Formula & System & Functional & Remark & Result \\
\hline
amorphous HfO2 with 6.7 OH/nm² & reaction O-H* + HfCl4 → O-HfCl3* + HCl at a full inhibitor layer of octylphosphonic acid (bound by OctPO3H2 + OH* → PC8H17O3* + H* + H2O; 5.0 per nm²), 1.19 nm² surface unit cell, gas-phase pressure of 10 Pa & transition-state theory on optB88-vdW//r2SCAN+rVV10 & not checked against measurements; a surface atom is drawn up, over an unknown barrier; from a constrained structure, not a true saddle; one patch of a glass that a learned potential made; the reference layer relaxed to a lower form; with estimated vibrations & log10 of the rate constant of the reaction from the adsorbed state in s⁻¹ (250 °C) -41.4 \\
ruthenium (0001) with 100% of its fcc hollows filled by adsorbed H & reaction RuCp2 → Ru(C5H5)* + C5H5* (RuCp2 = bis(cyclopentadienyl)ruthenium), 1.01 nm² periodic slab model & rev-vdW-DF2//r2SCAN+rVV10 & not checked against measurements & reaction energy (from the separated reactants to the adsorbed products, with the surface annealed) 0.28 eV \\